Simulation summary

We ran DFT (PBEsol) on MoTl2O6 in P-31m, No. 162 (on the lattice of In2MoO6) and found that its theoretical minimum direct band gap is 1.584 eV.